{"compound": "AgAu6Sc7O14", "space_group": "R-3", "method": "r2SCAN", "total magnetic moment per atom [μ_B/atom]": 0.00}
{"compound": "Ta3Be2Si", "space_group": "No. 63", "method": "LDA", "volume per atom [Å³ per atom]": 13.2}
{"compound": "Pd2Au10Sn3", "space_group": "Cm", "method": "r2SCAN", "calculated density [g/cm^3]": 15.49, "energy relative to the most stable decomposition products [meV atom⁻¹]": 60, "cohesive energy [eV/atom]": 3.54, "DOS at the Fermi level [per eV per atom]": 0.26}
{"compound": "LiBa2Mg2Al5N8", "space_group": "No. 2", "method": "HSE06", "formation energy [eV/atom]": -1.12}